crystal & symmetry & system & method & remark & result \\
\hline
loss of Cl⁻ from FeCl$_2$ on gas-phase electron attachment to leave neutral FeCl & - & - & B2GP-PLYP-D3(BJ)//ωB97X-D3(BJ) & not checked against measurements; a ground state's spin is unsure & minimum energy thermochemically required for the reaction at 0 K 1.11 eV \\
clean C54-TiSi$_2$(001) & - & surface Si atom (bonded to 2 Si and 4 Ti, and to O of the adsorbate; level with the adsorbate-free surface's top heavy atom) beside intact adsorbed O2, adsorbed at an areal density of 0.64/nm² & PBEsol ΔSCF on r2SCAN+rVV10 geometries & its lab check passed, but had no case like this; the thin slab distorts; the surface is metastable, as it has a lower form; at best metastable, as a reacted form is lower & BE(Si 2p3/2) relative to the Fermi edge with single-line experimental calibration 99.91 eV; Si 2p3/2 relative binding energy (substrate line set to zero) 0.75 eV \\
gas-phase dissociative ionization e⁻ + Zr(NMe2) → Zr + NMe2⁺ + 2 e⁻ & - & - & PBE0-D3(BJ)//ωB97X-D3(BJ) & not checked against measurements; a ground state's spin is unsure; an atom's spin-orbit lowering may be too small; the ion is taken intact, though it has a lower isomer & minimum energy thermochemically required for the reaction at 0 K 12.19 eV \\
hydroxylated bixbyite In$_2$O$_3$(111) with 3.4 bridging OH/nm² & - & reaction O-H* + Hf(NEtMe)4 → O-Hf(NEtMe)3* + HNEtMe (first ligand exchange), 1.78 nm² surface cell & HSE06-D3(BJ)//r2SCAN+rVV10 & not checked against measurements & pre-reaction adsorption energy, negative when bound -2.13 eV; energy of the separated products relative to the separated reactants -1.05 eV; reaction energy for the lowest-energy site found, between separated reactants and separated products -2.54 eV; energy of the adsorbed products relative to the separated reactants, before desorption -2.20 eV; desorption energy of the gaseous product 1.15 eV \\
MoSi2 & I4/mmm & free-standing 1.17 nm thick (001) film, 9 atomic layers, both faces Si-terminated and cut 1.29 Å above the next Mo layer, with 9.7 H atoms/nm² adsorbed in an ordered layer on the top face & PBEsol on rescaled r2SCAN geometries & this method missed its lab check on elements' work functions & average work function of the top and bottom surfaces 4.66 eV \\
gas-phase reaction Hf(CH3O)(MeCp)2(CH3) + cyclo[CH2SiH2CH2SiH2] → Hf(CH2SiH2CH2SiH2CH3)(CH3O)(MeCp)2 & - & second reactant: a molecular model of a carbosilane ring of two Si; surface modeled: a low-k organosilicate & PBE0-D3(BJ)//ωB97X-D3(BJ) & not checked against measurements; another of the model's groups binds in the highest saddle, which may lie too low & enthalpy of the singlet transition state relative to the separated reactants at 298 K 166.0 kJ mol⁻¹ \\
SiH2 adsorbed on Co/Si-terminated CoSi2(110) & - & - & rev-vdW-DF2 & - & shortest Si–Co bond length between adsorbate and surface 2.26 angstrom; shortest bond between an Si atom of the adsorbate and an Si atom of the surface 2.44 angstrom; shortest H–Co bond length between adsorbate and surface 1.60 angstrom; d$_{max}$(Si-H) within the adsorbate 1.76 angstrom \\
non-crystalline SiO$_2$ with an areal fluorine density of 4.1 atoms nm⁻² & - & full inhibitor layer of aniline (bound by aniline + F* → C6H6N* + HF), in-plane cell area 1.45 nm², areal density of 3.4 molecules/nm² & r2SCAN+rVV10 & one patch of a glass that a learned potential made; the full layer is unfavourable at 200 °C and 100 Pa; the slab has a lower form; this layer may not form & average length of the N–Si bonds anchoring the molecules to the surface 1.70 angstrom; mean q$_B$ of the largest adsorbed fragment of each molecule -0.78 e; difference in cell dipole moment, inhibited minus uninhibited surface (positive if its positive end points outward) 0.67 e Å \\
wurtzite CoO(0001) with 5.7 bridging OH per nm² (a model of native cobalt oxide) & - & full inhibitor layer of pyridine (bound by pyridine → pyridine*), in-plane cell area 1.40 nm², areal density of 2.8 molecules/nm² & r2SCAN+rVV10 & the layer with a gap isn't in its best packing; this layer may not form & widest opening diameter with the most weakly bound molecule removed 6.4 angstrom \\
gaseous InMe(dmae) & - & name: (2-dimethylaminoethoxo)(methyl)indium & binary-encounter-Bethe (BEB) theory on Hartree-Fock orbitals with an ωB97M-V threshold & not checked against measurements & total EI cross section (8 eV) 0.319 Å²; total EI cross section (10 eV) 0.756 Å²; total EI cross section (12 eV) 1.49 Å²; total EI cross section (15 eV) 3.06 Å²; total EI cross section (20 eV) 7.06 Å²; total EI cross section (30 eV) 13.3 Å² \\
NH$_2$ adsorbed on Mo(110) with an O precoverage of 10.7 nm⁻² & - & surface cell area 1.12 nm² & rev-vdW-DF2 & the layer has a lower arrangement that the search missed & total net Bader charge summed over the adsorbate atoms -0.37 e; adsorbate-induced work function change -0.24 eV; ω$_{max}$ of the adsorbate (harmonic) 3389 1/cm \\
Ge–O scission in Ge(OH)$_3$-OH(aq) by F⁻(aq) & - & explicit solvation by 3 further H2O, 1 mol dm⁻³ etchant, by an associative mechanism & r2SCAN-D4/SMD//B3LYP-D4 & this method missed its lab check & Gibbs free energy of the reactant complex relative to the separated reactants at 25 °C 5.9 kJ mol⁻¹; ΔG‡(TS1) vs. separated reactants (Ge–F formation, 25 °C) 17.0 kJ mol⁻¹; G$_{rel}$ of the 1st intermediate (adduct, T = 25 °C, referenced to separated reactants) 3.6 kJ mol⁻¹; ΔG(IM2) relative to isolated reactants (adduct, T = 25 °C) 50.2 kJ mol⁻¹; Gibbs energy ΔG at 25 °C of transition state 3 (germanium–oxygen bond cleavage accompanied by hydrogen transfer) referenced to infinitely separated reactants 52.1 kJ mol⁻¹; relative Gibbs energy of the post-reaction complex (25 °C, separated reactants as zero) 3.3 kJ mol⁻¹ \\